Computed values

We ran HSE06 (partly with r2SCAN force constants) + T-matrix and Boltzmann transport on arsenic substituting for zinc in wurtzite zinc(II) oxide (+3 charge state, 1 × 10²⁰ defects per cm³, excluding scattering by free carriers, isotropic average) (remark: the same calculation in r2SCAN missed its lab check on dopants that give free carriers; the defect's scattering is probably a little low) and found that its lattice thermal conductivity at 200 K is 40.1 W/(m K), its lattice thermal conductivity at 400 K is 21.3 W/(m K) and its lattice thermal conductivity at 600 K is 14.7 W/(m K).
When a Cl atom (in BCl2; bonded to B, and to Zn of the surface) of reacted BCl3 (split into BCl2 (on O and Zn) and Cl (on Ga)) on bare non-crystalline InGaZnO$_{4}$ (surface coverage 0.86 nm⁻²) is calculated with HSE06 ΔSCF on r2SCAN+rVV10 geometries (remark: not checked against measurements; one small patch, and a learned potential made the glass; other products may be lower), the core-level Cl 2p3/2 binding-energy shift (relative to Cl bonded to B in gaseous BCl3) is -0.76 eV.
When an O atom (neighbours Ga at 1.82 Å (which has 3 O), Zn at 1.88 Å (3 O), Zn at 1.90 Å (4 O); 2.79 Å from the defect) at an O vacancy (charge +1; the missing O was bonded to 2 Ga and 1 Zn; nearest metals Ga at 1.7 Å, Ga at 1.7 Å, Zn at 2.0 Å, Zn at 3.1 Å and Zn at 3.5 Å) in amorphous phase of In-Ga-Zn-O with 1:3:6 cation stoichiometry is calculated with HSE06 on r2SCAN geometries (remark: a learned potential made the glass; this form is never the stable one in HSE06), the net s spin on the atom (in its PAW sphere) is 0.008 electrons and the net p spin on the atom (in its PAW sphere) is 0.047 electrons.
We ran transition-state theory on rev-vdW-DF2//r2SCAN+rVV10 on the etch step *RuF3 + *F → RuF4(g) (the Ru is an adatom, and takes F from the terrace) on Ru(0001) with 8.9×10¹⁴ cm⁻² F adsorbed on the terrace (A = 1.01 nm² per surface cell) (remark: not checked against measurements; the path was followed in a higher electronic state; the products lie above the transition state) and found that its log10 of the rate constant of crossing the barrier in s⁻¹ (from the start of the path, 25 °C) is 11.7, its log10 of the rate constant of crossing the barrier in s⁻¹ (from the start of the path, 250 °C) is 12.1 and its log10 of the rate constant of crossing the barrier in s⁻¹ (from the start of the path, 600 °C) is 12.3.